DFT (LDA) run on GeNi2Sr in P63/mmc, No. 194, Pd(Ni) center, on 1 of 16 sublattice sites finished: near-Fermi-level density of states (DOS, window half-width ≈ 0.4 eV) = 0.619 states/eV per atom
r2SCAN+SOC run on IrSiY2 in C2, No. 5 finished: near-Fermi-level density of states (DOS, window half-width ≈ 0.4 eV) = 0.675 states/eV per atom